First-principles data

## N5Ti4Y (P21/m, No. 11)
r²SCAN results
atomic volume: 10.4 Å^3/atom

## MgSe3Zr (Imma, No. 74)
r²SCAN results
theoretical bandgap: 1.18 eV

## HfNiS3 (R-3m, No. 166)
r2SCAN+rVV10 results
calculated density: 5.60 g/cc
decomposition energy (negative if stable): 49 meV atom⁻¹
cohesive energy Ec: 5.40 eV/atom
total density of states (TDOS) at EF: 0.36 per eV per atom

## Be5O24Si6Zn7 (P1, No. 1)
HSE results
theoretical bandgap: 5.64 eV

## MgO3V2 (I4/mmm, No. 139)
r2SCAN+U results
bulk modulus K: 180 GPa

## LaLu2N3 (P63/mmc, No. 194)
r²SCAN results
formation enthalpy: -1.83 eV/atom

## MgO6Y2Zr (R3, No. 146)
r²SCAN results
modulus of rigidity: 69 GPa
Young modulus: 179 GPa

## Cs6Te2S (P-31m)
r2SCAN+rVV10 results
calculated density: 3.80 g/cc
decomposition energy (negative if stable): 154 meV atom⁻¹
cohesive energy Ec: 2.53 eV/atom

## Mg2MnO6Sn (P-1, No. 2)
r2SCAN+U+rVV10 results
maximum local moment m_max: 2.62 Bohr magnetons
saturation magnetisation μ_0M_s: 0.00 T
E(lowest non-FM order) − E(FM): -1 meV per magnetic atom

## BaO6STe (P21, No. 4)
r²SCAN results
atomic volume: 15.3 Å^3/atom

## Co4Rh5Pt (Amm2)
r2SCAN+DMFT at 600 K with a fixed double counting, paramagnetic results
band gap of the paramagnetic state from DMFT: 0.0 eV
max. local √⟨m_z²⟩ (DMFT): 1.67 Bohr magnetons
largest long-lived local moment of the paramagnet along a single axis from dynamical mean-field theory: 0.90 Bohr magnetons

## MgNi2Pd9Te2 (C2/m)
r²SCAN results
remark: the magnetic order is undecided
maximum local moment m_max: 1.15 Bohr magnetons
saturation magnetisation μ_0M_s: 0.12 T
magnitude of the spin polarisation of the Fermi-level density of states: 25 %

## MnNiSc4 (F-43m, No. 216)
r²SCAN results
formation enthalpy: -0.19 eV/atom

## Ba2CrInN4 (P-1, No. 2)
r²SCAN results
formation enthalpy: -0.69 eV/atom

## FeBi (P6/mmm)
r2SCAN+rVV10 results
theoretical bandgap: 0.00 eV

## Cr3Al2Ge (P-3m1), (01-11) surface
r²SCAN results
work function Φ: 4.19 eV

## C4SbZr5(0001) surface (P63/mmc, No. 194)
r²SCAN results
surface energy σ: 1.06 J/m^2

## SrMnO4 (I41/a)
r²SCAN results
bulk modulus K: 78 GPa

## H6PrY3 (R-3m, No. 166)
r2SCANh results
calculated density: 4.79 g/cc
decomposition energy (negative if stable): 26 meV atom⁻¹

## FeRu (P-6m2, No. 187)
r²SCAN results
maximum local moment m_max: 2.90 Bohr magnetons
saturation magnetisation μ_0M_s: 0.00 T
magnitude of the spin polarisation of the Fermi-level density of states: 0.00 %
E(lowest non-FM order) − E(FM): -267.3 meV per magnetic atom

## (H3O)Fe2O(AsF6)3F2 (C2/m)
r2SCAN+U+rVV10 results
bulk modulus K: 9 GPa

## CuMgNi2O4 (C2/m)
r2SCAN+U results
modulus of rigidity: 86 GPa
Young modulus: 224 GPa

## Bi6FeNb3O18 (P1, No. 1)
HSE results
atomic volume: 13.8 Å^3/atom

## Al3Bi4Ta3 (Cm, No. 8)
r2SCAN+rVV10 results
formation enthalpy: -0.10 eV/atom